Calculated properties

crystal; case; theory; remark; result
Mn substituting for Si at the coincidence interface of tetragonal WSi2(110) with Ti-terminated TiN(111); most stable site, one solute atom per 0.71 nm², matched at 4:9 surface cells, rotated by 0.2°, TiN strained by 1.2% and 0.4%; r2SCAN; an idealized interface, with no sites tried inside the TiN; "smallest Mn-Si spacing around the Mn solute 2.53 Å; smallest Mn-W spacing around the Mn solute 2.65 Å; smallest Mn-Ti spacing around the Mn solute 2.70 Å; q_Bader of the Mn solute 0.18 e; magnetic moment of the Mn solute (Hirshfeld) 3.30 μ_B; Voronoi polyhedral volume of the Mn solute atom 14.4 Å³"
manganese on Si sites in the tetragonal MoSi2(110) / Ta-terminated WC-type TaN(0001) coincidence interface; lowest-energy site, one solute atom per 0.71 nm², 4:9 surface unit cell match, twist angle 0.1°, TaN strain 2.8% and 2.5%; r2SCAN; an idealized interface, with no sites tried inside the TaN; "smallest Mn-Si spacing around the Mn solute 2.47 Å; smallest Mn-Mo spacing around the Mn solute 2.70 Å; smallest Mn-Ta spacing around the Mn solute 2.71 Å; q_Bader of the Mn solute 0.30 e; magnetic moment of the Mn solute (Hirshfeld) 3.29 μ_B; Voronoi polyhedral volume of the Mn solute atom 14.4 Å³"